compound  symmetry  case  method  remark  result
melilite-type Ba2CuGe2O7  -  F at the O position (next to 2 Ge), 1/28 substitution  DFT (PBEsol)  -  cell spin magnetic moment 3 μ_B; maximum site-projected spin moment 0.496 μ_B
TaCo3(100) slab  I4/mmm, #139  3.6 Å thick film  DFT (r2SCAN)  -  E_vac − EF 4.18 eV
GeBi4S7  Cm  As substituting for Bi (site 2 of 4), 1 in 12  SevenNet-0 (machine-learned potential)  doubtful: it includes the strain energy of another functional's geometry  ΔE_sub 0.39 eV
AgInSTe  Cc, #9  -  PET-OMat-S+D3(BJ) (machine-learned potential)  -  lowest zone-centre optic mode frequency (negative when imaginary) 24.14 cm-1
CaSn2Se3(010) slab  C2/m, #12  12.7 Å thick film  HISS  -  E_vac − E_VBM 5.25 eV
Y3PtPd2In3(10-10) slab  P-62m, #189  19.7 Å thick film  r2SCAN+SOC  -  E_vac − EF 3.40 eV
Sr2Pb4Te3Se3  C2/m  -  DFT (r2SCAN)  -  electron effective mass m* 0.20 m₀
stannite Cu2CdGeS4  -  neutral Cu-on-Cd antisite defect, 32-atom supercell, referenced to the pure elements  hybrid DFT (HSE06)  doubtful: it includes the strain energy of another functional's geometry  defect formation energy 1.38 eV
MgCu2SiS2Se2  Fmm2  (110) surface, 8.3 Å film  BEEF-vdW  -  E_vac − E_VBM 5.57 eV
NiC4N6  P4_2/mnm, #136  Sb at the Ni position, 1/4 substitution  DFT (PBEsol)  -  cell spin magnetic moment 5 μ_B; maximum site-projected spin moment 1.479 μ_B
GaAl2P2As  I-4m2, #119  -  PET-OMat-S (machine-learned potential)  -  elastic tensor component C44 56.94 GPa; isotropic Poisson ratio (VRH) 0.249; empirical Vickers hardness estimate 6.767 GPa
Sr2WAgO6  C2/m, #12  -  hybrid DFT (HSE06)  -  electronic density of states near the Fermi level (within about 0.4 eV) 0.201 states/eV per atom
Tl2HSBr(100) slab  P2_1/m, #11  12.0 Å thick film  DFT (LDA)  -  calculated direct band gap 2.081 eV
La3Rh2InGa2  Amm2, #38  -  DFT (PBEsol)  -  ΔEf -0.64 eV per atom
double perovskite LiLa2MoO6  -  neutral La vacancy, 40-atom supercell, referenced to the pure elements  hybrid DFT (HSE06)  -  defect formation energy 5.65 eV
ScCu2O4  I41/a  neutral Cu vacancy, 28-atom cell  DFT (r2SCAN)  -  average outward movement of the atoms coordinating the defect site 0.199 Å; greatest distance moved by any host atom 0.219 Å
Pt12Ni3Cu  P4/mmm, #123  Ag at the Pt position (site 3 of 5), dopant: Ag, 4.17%  DFT (r2SCAN)  doubtful  cell spin magnetic moment 8.123 μ_B
Ca4Mg(110) slab  I4/m, #87  6.8 Å thick film  DFT (r2SCAN)  -  average distance from each atom to its closest neighbor 3.419 Å; slab thickness between the outermost nuclei 4.838 Å; shortest interatomic distance d_min 3.386 Å
CdSn3Se4  R-3m  -  DFT (PBEsol)  -  ΔEf -0.45 eV per atom
AlInGaTe3  C2/m  -  DFT (LDA)  -  volume 25.8 Å3/atom
MgZn3S4(010) slab  Cm, #8  5.8 Å thick film  hybrid DFT (HSE06)  -  average distance from each atom to its closest neighbor 2.299 Å; slab thickness between the outermost nuclei 4.166 Å; shortest interatomic distance d_min 2.250 Å
ScFe4Si2(001) slab  P4_2/mnm, #136  3.7 Å thick film  DFT (PBEsol)  -  total magnetic moment per atom 1.16 μB per atom
CsTiSeS2  P-1  (110) surface, 3.4 Å film  HSEsol  doubtful: the k-mesh, or the interpolation on it, may be too coarse  E_vac − E_VBM 3.70 eV
PoSbBr  P3m1, #156  2D slab, 1L  rVV10  -  electron effective mass m* 0.13 m₀